First-principles data

formula & symmetry & case & method & remark & result \\
\hline
tetragonal perovskite TiBaO$_{3}$ & - & strained +1.8% in shear between [110] and [001] & rev-vdW-DF2 & doubtful: the cells may differ in a second way, such as a distortion that only some of them made, so their differences needn't come from the stated change & E(ε) − E(0) -0.455 meV/atom; shear component of the stress tensor 1.409 GPa \\
zinc-blende ZnS & F$\bar{4}$3m & +1% uniaxial strain parallel to [110] & PET-MAD-S 1.6 (machine-learned potential) & - & E(ε) − E(0) 0.577 meV/atom; applied uniaxial stress (σ > 0 for tension) 0.931 GPa \\
InGaN2 & Pmn21 & +2% uniaxial strain along [010] & GFN1-xTB (tight binding) & - & E(ε) − E(0) 2.060 meV/atom; applied uniaxial stress (σ > 0 for tension) 2.203 GPa \\
SnGeSi6 & R3m & +3.6% biaxial strain in the (0001) plane & PBEsol & - & E(ε) − E(0) 30.57 meV/atom; average in-plane stress (tensile positive) 5.872 GPa \\
Li$_{4}$NCl & R$\bar{3}$m & -3% equibiaxial strain in (0001) & PBE & - & E(ε) − E(0) 8.528 meV/atom; average in-plane stress (tensile positive) -3.772 GPa \\
AlIn$_{3}$P$_{2}$Sb$_{2}$ & R3m & +1% [11$\bar{2}$0] uniaxial strain, lateral dimensions fixed & PBE & - & E(ε) − E(0) 0.657 meV/atom; applied uniaxial stress (σ > 0 for tension) 0.743 GPa \\
Ba2ZrTiO6 & P4mm & +2% biaxial strain in the (001) plane, other dimensions held & PET-OMAD-S (machine-learned potential) & - & E(ε) − E(0) 12.20 meV/atom; average in-plane stress (tensile positive) 6.783 GPa \\
NbTa$_{6}$C$_{7}$ & Immm & -2% equibiaxial strain in (010) & PET-OMat-S (machine-learned potential) & - & E(ε) − E(0) 22.21 meV/atom; average in-plane stress (tensile positive) -16.70 GPa \\